| Compound | Case | Functional | Remark | log₁₀ of the net reaction rate per surface site (s⁻¹) at 150 °C, side reactions ignored | log₁₀ of the net reaction rate per surface site (s⁻¹) at 250 °C, side reactions ignored | log₁₀ of the net reaction rate per surface site (s⁻¹) at 350 °C, side reactions ignored |
|---|---|---|---|---|---|---|
| amorphous SiO2 with 4.1×10¹⁴ OH/cm² | reaction O-[C4H12NSi]* + MoCp2H2 → O-MoH(C5H5)2* + [C4H12NSi]H (MoCp2H2 = bis(cyclopentadienyl)dihydridomolybdenum) at a full inhibitor layer of bis(dimethylamino)dimethylsilane (bound by SiMe2(NMe2)2 + H* → SiC4H12N* + C2H7N; 2.1 per nm²), 1.45 nm² surface unit cell, gas-phase pressure of 10 Pa | transition-state theory on HSE06-D3(BJ)//r2SCAN+rVV10 | not checked against measurements; from a constrained structure, not a true saddle; one patch of a glass that a learned potential made; the slab has a lower form; with estimated vibrations | -40.0 | -32.4 | -27.3 |